compound	symmetry	functional	result	measured
Sr2PdIrO6	C2/m, No. 12	r²SCAN	RMS atomic displacement (Sr, a axis, 298 K) 0.097 angstrom; b-axis RMS displacement of Sr at 298 K 0.092 angstrom; rms displacement of Sr along c at 298 K 0.083 angstrom; RMS atomic displacement (Pd, a axis, 298 K) 0.077 angstrom; b-axis RMS displacement of Pd at 298 K 0.059 angstrom; rms displacement of Pd along c at 298 K 0.064 angstrom	-
PZT 75/25	P1, No. 1	r²SCAN	total (electronic + ionic) dielectric constant 88.8	PbZr0.75Ti0.25O3 (alloy): static permittivity = 380 (ceramic, doped with 1 mol% Nb2O5)
Ag2HgSiTeS3	Cm	r²SCAN and r²SCAN+rVV10	high-frequency dielectric constant 7.83; lattice contribution to the static dielectric constant 7.00; refraction index 2.80; Δn 0.184; normal-incidence reflectance below the band gap 0.224; electronic contribution to the polarizability 31.5 Å³ per formula unit	-
Cs2P2S6	Immm, No. 71	r²SCAN+rVV10	1D u_rms(Cs) at 0 K 0.050 angstrom; 1D u_rms(P) at 0 K 0.054 angstrom; 1D u_rms(S) at 0 K 0.064 angstrom	-